Formula  Case  Functional  Remark  Result
180° domain wall on (100) in polar orthorhombic (Pca21) Hf₀.₅Zr₀.₅O₂  with the tetragonal pattern reversed and the polar layers in register, cations ordered in planes that alternate along c, at -1% biaxial strain across the polar axis  HSE06 on r²SCAN+rVV10 geometries  not checked against measurements; the cell's two walls differ; the functionals may have ended in unlike forms of the wall  wall energy 263.7 mJ/m²
180° domain wall on (010) in polar orthorhombic (Pca21) Hf₀.₇₅₀Ce₀.₂₅₀O₂  tetragonal order parameter reversed, polar layers in phase, local symmetry Pbca, one randomly generated arrangement with 168 sites  PBEsol on r²SCAN+rVV10 geometries  not checked against measurements  wall energy -8 mJ/m²
the 180° domain wall on (010) in polar orthorhombic (Pca21) Hf0.250Zr0.750O2  with the tetragonal pattern reversed and the polar layers in register, which is locally Pbca, one random arrangement of 168 sites  LDA on r²SCAN+rVV10 geometries  not checked against measurements  wall energy -30 mJ/m²; mean barrier for the wall to move one step, held flat (with oxygen staying in its cation tetrahedron) 520 mJ/m²
180° domain boundary on (101̄0) in wurtzite Al₀.₆₆₇Ca₀.₁₆₇Hf₀.₁₆₇N  inversion boundary IDB* with zigzag structure, one sample of random alloy disorder on 216 sites  HSE06 on r²SCAN+rVV10 geometries  not checked against measurements  wall energy 133 mJ/m²; mean barrier for the wall to move one step, held flat 373 mJ/m²